- Mn4GeSe8 [No. 216], T = 300 K: r²SCAN wavenumber below which modes carry 50% of the heat in a polycrystal with 100 nm grains 36 cm⁻¹, wavenumber below which modes carry 90% of the heat in a polycrystal with 100 nm grains 112 cm⁻¹
- PtTe [No. 166], T = 600 K: r2SCAN+rVV10 (remark: metallic, and in good metals electrons carry most of the heat; by r2SCAN, their part is 55 W/(m K) at 300 K; the lattice part leaves out scattering by electrons, so may be too high) a-axis lattice thermal conductivity 5.5 W/m-K, lattice thermal conductivity along the b axis 5.5 W/m-K, c-axis phonon thermal conductivity kph 1.6 W/m-K
- Bi3NF6 [No. 57]: r²SCAN average self-force constant of Bi 200 N/m, average self-force constant of N 232 N/m, average self-force constant of F 66 N/m
- Sr4ZnRe2O12 [No. 166], n-type carriers: HSE06 + spin-orbit coupling absolute Seebeck coefficient S(T = 300 K) at doping level N = 1e+18 cm⁻³ -728 uV/K, absolute Seebeck coefficient S(T = 300 K) at doping level N = 1e+19 cm⁻³ -530 uV/K, absolute Seebeck coefficient S(T = 300 K) at doping level N = 1e+20 cm⁻³ -332 uV/K, absolute Seebeck coefficient S(T = 300 K) at doping level N = 1e+21 cm⁻³ -140 uV/K